First-principles data

* Co3Ni3Cu2 (Pmm2), biaxial ε∥ = +2%, (100) plane: DFT (PBEsol) magnetic moment per atom 0.82 μB per atom